First-principles data

An O atom (of a hydroxyl; neighbours Zn at 2.23 Å (which has 4 O), Zn at 2.28 Å (5 O), In at 2.35 Å (6 O), In at 2.44 Å (6 O); H at 0.974 Å; 0.97 Å from the defect) at interstitial H (charge -1; as a hydroxyl; nearest metals Zn at 2.5 Å, Zn at 2.6 Å, In at 2.7 Å, In at 2.9 Å and Zn at 2.9 Å) in amorphous In-Ga-Zn-O (In:Ga:Zn = 2:1:3) was studied in LAK ΔSCF on r2SCAN geometries (remark: a learned potential made the glass; it may ionize in a larger cell; metals trap two of the electrons, and in HSE06 such forms are almost never as stable as charge +1; without the cell's charged background, about 0.2 eV higher per unit of positive charge), where its core-level O 1s binding-energy shift (relative to its element's mean in the defect-free film) equals 1.37 eV.
Within HSE06 on r2SCAN geometries, an H atom (of a hydroxyl; nearest O at 0.971 and 2.13 Å; its O has Ga at 1.89 Å (which has 4 O), Zn at 2.01 Å (5 O)) at interstitial H (charge +1; as a hydroxyl; nearest metals Zn at 2.2 Å, Ga at 2.4 Å, In at 2.7 Å, Ga at 2.8 Å and In at 2.9 Å) in amorphous InGaZnO4 (remark: such values missed their lab check, which had only other elements; a learned potential made the glass) is found to have a quadrupole coupling C_Q of ²H of 0.284 MHz and a field-gradient asymmetry η of 0.04.
Within ωB97X-D3(BJ), gaseous GaMe2(OCH2CF3)⁻ (doublet, anion of: dimethyl(2,2,2-trifluoroethoxo)gallium) is found to have a zero-point energy of 3.185 eV.
Within rev-vdW-DF2//r2SCAN+rVV10, the etch step (*O)(*Si)(*SiH)SiH + F2(g) → (*O)(*Si)SiHF + *SiHF (F2 breaking the Si-Si dimer bond; O inserted in one of its back bonds) on (2×1) Si(100) with H on every dimer atom, one each (1.18 nm² cell) (remark: not checked against measurements) is found to have a reaction energy (from the separated reactants to the product) of -7.94 eV and a reaction energy (from the separated reactants to the product, at the best site found) of -8.03 eV.